compound  symmetry  case  method  remark  result
Sc2WO6  P42/mnm  Mg on Sc's site, in the growth that favours it most  r2SCAN with HSE06 band edges  further charges may be stable  charge-state 0 formation energy (EF at the VB maximum) 1.76 eV; charge-state -1 formation energy (EF at the VB maximum) 2.41 eV
Zn2HgS3  Fdd2  Hg on the Zn site, 8a (0, 0, 0.5), allowed μi giving the lowest defect ΔHf  r2SCAN with HSE06 band edges  -  charge-state +2 formation energy (EF at the VB maximum) 0.77 eV; charge-state 0 formation energy (EF at the VB maximum) 0.10 eV